DFT results

r²SCAN predicts that ScPt2B (P6222) has a formation energy of -1.01 eV per atom.

r²SCAN gives GdFe2B2 (I4/mmm) a formation energy of -0.30 eV per atom.

GGA-PBE gives Dy3MgRh3 (R-3) a formation energy of -0.69 eV per atom.

r²SCAN predicts that Rb2TlAgBr6 (Fm-3m) has a formation energy of -1.16 eV per atom.

r²SCAN predicts that Ta4VN5 (P63/mmc) has a formation energy of -1.31 eV per atom.

r²SCAN gives Rb2Cu2TiSe4 (P222) a formation energy of -1.10 eV per atom.

r²SCAN+rVV10 predicts that La2MoN4 (P21) has a formation energy of -1.30 eV per atom.

r²SCAN+rVV10 gives Sm(SeO3)Cl (Pnma) a formation energy of -2.24 eV per atom.

r²SCAN+U gives Cu2FeVO4 (P21/m) a formation energy of -1.53 eV per atom.

r²SCAN predicts that Co(OH)2 (P212121) has a formation energy of -1.05 eV per atom. In the lab, Co(OH)2 (pink, P-3m1) shows a formation enthalpy of -539.7 kJ/mol, or -1.119 eV/atom (298.15 K).

r²SCAN predicts that BaYCuCoO5 (P4/nmm) has a formation energy of -2.29 eV per atom.

HSE gives ordered CsI0.8Br0.2 (Cmmm) a formation energy of -1.72 eV per atom.

r²SCAN gives Na4Cu3MnO10(O2) (Cm) a formation energy of -1.09 eV per atom.

r²SCAN+rVV10 predicts that Rb6(O2)Br4 (R-3c) has a formation energy of -1.64 eV per atom.

r²SCAN+U predicts that CdCrF6 (R-3) has a formation energy of -2.60 eV per atom.

r²SCAN gives Ca2VO4 (I4/mmm) a formation energy of -3.06 eV per atom.